DFT results

crystal	space group	case	method	remark	formation enthalpy [eV]
La2Pd6Sn	P-3, trigonal	neutral Pd interstitial, supercell size: 27 atoms, reference: pure elements	PET-MAD-S 1.6 (machine-learned potential)	-	0.6
Ta6Nb5	C2/m, monoclinic	neutral Nb on the Ta site (site 1 of 3), 33-atom cell, Ta-rich growth conditions	PET-OMAD-S (machine-learned potential)	-	0.0
Ga4Se3Te3	Cm	neutral Ga-on-Te antisite (site 2 of 3), 30-atom cell, from the pure elements	PET-OMat-S (machine-learned potential)	-	1.4
Mg3Al13	Amm2	neutral Al vacancy (site 7 of 7), 32-atom cell, Mg-rich	hybrid DFT (HSE06)	doubtful: it includes the strain energy of another functional's geometry	0.9
RuPtAl4	R-3m, rhombohedral	neutral Ru on the Al site (4-fold site), supercell size: 24 atoms, reference: pure elements	MACE-MPA-0 (machine-learned potential)	-	2.1
Y6C2N	C2/m, monoclinic	neutral Y monovacancy (next to 3 C), supercell size: 36 atoms, reference: pure elements	DFT (PBEsol)	-	3.6
Zr2Se3Te	-	neutral Se monovacancy (site 1 of 3) in a sheet, supercell size: 36 atoms, reference: pure elements	DFT (r2SCAN)	-	3.2
Sr2Pd3AuGa4	P-4m2, tetragonal	neutral Ga monovacancy (site 3 of 3), supercell size: 30 atoms, reference: pure elements	PET-MAD-S 1.6 (machine-learned potential)	-	1.3
Y2VAsO8	I-4m2, tetragonal	neutral Y monovacancy (site 1 of 2), supercell size: 36 atoms, reference: pure elements	hybrid DFT (HSE06)	doubtful: it includes the strain energy of another functional's geometry	17.3
YLuF6	Fm-3m	neutral F vacancy, 32-atom cell, from the pure elements	DFT (PBEsol)	-	6.7
Mg14YSn	P-6m2, hexagonal	neutral Y on the Mg site (next to 10 Mg and 2 Y), supercell size: 32 atoms, reference: pure elements	DFT (r2SCAN)	-	0.2
AuAgIn4	P4/mmm	neutral Au vacancy, 24-atom cell, from the pure elements	rev-vdW-DF2	doubtful: it includes the strain energy of another functional's geometry	0.9
Ba2IrO4	I4/mmm	neutral Ir vacancy, 35-atom cell, from the pure elements	rSCAN	doubtful: it includes the strain energy of another functional's geometry	1.4
ZrTiMo2Si4	Pmm2, orthorhombic	neutral Si monovacancy (next to 3 Mo, 6 Si, 2 Ti and 1 Zr), supercell size: 32 atoms, reference: pure elements	DFT (r2SCAN)	-	2.4
NaZr2AsTe2	R-3m	neutral As vacancy, 24-atom cell, from the pure elements	SevenNet-0 (machine-learned potential)	-	3.4
Fe6GaGe	P-6m2, hexagonal	neutral Fe monovacancy (site 1 of 2), supercell size: 24 atoms, reference: pure elements	DFT (PBEsol)	-	1.4
Ba2ScRuO6	Fm-3m	neutral O vacancy, 30-atom cell, from the pure elements	DFT (r2SCAN)	not the ground state	4.0
Sn2Ge3	I41	neutral Sn vacancy, 30-atom cell, Sn-rich	optPBE-vdW	doubtful: it includes the strain energy of another functional's geometry	1.2
Mg3MnN3	P3, trigonal	neutral Mn on the Mg site, supercell size: 42 atoms, reference: pure elements	DFT (PBEsol)	-	1.2
NbFe4Pd	F-43m, cubic	neutral Fe monovacancy, supercell size: 24 atoms, reference: pure elements	DFT (PBEsol)	-	2.0
BaLaNiBiO6	Cm, monoclinic	neutral O monovacancy (site 2 of 4), supercell size: 30 atoms, reference: pure elements	r²SCAN+rVV10	doubtful: it includes the strain energy of another functional's geometry	1.6
CrNbCN	R3m, rhombohedral	neutral N on the C site, supercell size: 28 atoms, reference: pure elements	DFT (PBEsol)	-	-1.3
LuSi2NbO8	I-4, tetragonal	neutral Si monovacancy (site 1 of 2), supercell size: 60 atoms, reference: pure elements	DFT (r2SCAN)	-	12.9
Ca6Sn2O	P-3m1, trigonal	neutral Sn on the Ca site, supercell size: 27 atoms, reference: pure elements	PET-OMAD-S (machine-learned potential)	-	0.3